PBE+D3 gives Li2TiGeO5 in P4/nmm a high-frequency dielectric constant of 3.75.
PBE+D3 gives chalcopyrite ZnSiAs2 in I-42d a high-frequency dielectric constant of 12.7. When it is measured, the electronic permittivity is 10.475 (along c).
PBE gives chalcopyrite ZnGeP2 in I-42d a high-frequency dielectric constant of 12.3. Measurements on it find an electronic permittivity of 10.07 (chalcopyrite).
r2SCANh predicts that CaGa2O4 in Pna21 has a high-frequency dielectric constant of 3.16.
BLYP predicts that SmNbO4 in C2/c has a high-frequency dielectric constant of 4.51.
HSEsol gives PbO in P4/nmm a high-frequency dielectric constant of 5.49.
BLYP gives scheelite-type NaIO4 a high-frequency dielectric constant of 3.03.
PBE+D3 gives Ca2MgSi2O7 in P-421m a high-frequency dielectric constant of 2.91.